compound	system	theory	remark	defect transition level (0/-1) above EV of In₀.₅Ga₀.₅As [eV]
H_i near the Al₂O₃/In₀.₅Ga₀.₅As(110) interface	0.2 Å into the amorphous Al2O3 from interface 2, the lower (110) face of In0.5Ga0.5As against Al2O3, bonded to 1 As at charge +1, bonded to 1 Al + 1 Ga at charge -1	TASK	one site in one model; a metastable level in HSE06; includes a wider rearrangement of the stack; the H stays a proton, with its electrons on the stack's own atoms; the same calculation in HSE06 missed its lab check	0.06